Compound	Symmetry	Case	Theory	Remark	Result
Hf4S2Se5Te	Pm	Br substituting for Se (site 5 of 5), 1 in 10	r2SCAN+rVV10	doubtful	net μ_spin per cell 0.048 Bohr magnetons; maximum atom-resolved spin moment 0.015 Bohr magnetons
CsScHgF6	P312	neutral Cs self-interstitial, 27-atom cell	DFT (LDA)	doubtful	net μ_spin per cell 0.000 Bohr magnetons; maximum atom-resolved spin moment 0.000 Bohr magnetons
Li4Ca2MgSi2N6	C2/m	In substitutional on Si, 1 in 4	DFT (LDA)	doubtful	net μ_spin per cell 0.485 Bohr magnetons; maximum atom-resolved spin moment 0.069 Bohr magnetons
Cd2Zn3O5	Imm2	Cu substituting for Zn (site 1 of 2), 1 in 9	N12	-	net μ_spin per cell 1.002 Bohr magnetons; maximum atom-resolved spin moment 0.522 Bohr magnetons
ordered InP0.875Sb0.125	R3m	neutral In-site vacancy (site 7 of 8), 48-atom cell	DFT-PBEsol	doubtful	net μ_spin per cell 0.446 Bohr magnetons; maximum atom-resolved spin moment 0.051 Bohr magnetons
Li2BaMnV2O8	P-3	neutral Li self-interstitial, 42-atom cell	DFT-PBEsol	-	net μ_spin per cell 14 Bohr magnetons; maximum atom-resolved spin moment 3.952 Bohr magnetons
RuIrCo	I4mm	neutral Co-site vacancy, 27-atom cell	DFT (r2SCAN)	doubtful	net μ_spin per cell 16.67 Bohr magnetons
CsCeCdSe3	Cmcm	I substitutional on Se (4-fold site), 1 in 18	B3LYP	-	net μ_spin per cell 7 Bohr magnetons; maximum atom-resolved spin moment 1.001 Bohr magnetons
Rb2ZrCl4Br2	C2/m	In substituting for Zr, 1 in 4	MS-B86bl	doubtful	net μ_spin per cell 0.998 Bohr magnetons
cubic AlSb	-	Fe substitutional on Al, 1 in 27	DFT (r2SCAN)	-	net μ_spin per cell 5 Bohr magnetons; maximum atom-resolved spin moment 3.632 Bohr magnetons
BaFe2P2O8	R-3	As substitutional on P, 1 in 8	r2SCAN+rVV10	-	net μ_spin per cell 32 Bohr magnetons; maximum atom-resolved spin moment 3.619 Bohr magnetons
MnIr3Al2	P-3m1	Hg substituting for Al, 1 in 12	hybrid DFT (HSE06)	doubtful	net μ_spin per cell 26.71 Bohr magnetons